{"formula": "Cd₃STe₂", "sg": "Imm2", "case": "under biaxial strain of -2% in the (001) plane", "xc": "PET-OMAD-S+D3(BJ) (machine-learned potential)", "E(ε) − E(0) [meV atom⁻¹]": 3.161, "mean biaxial stress (tension positive) [GPa]": -0.847}
{"formula": "SrPt3Ga2", "sg": "P6/mmm", "xc": "GGA-PBEsol", "volume per atom [Å3/atom]": 18.1}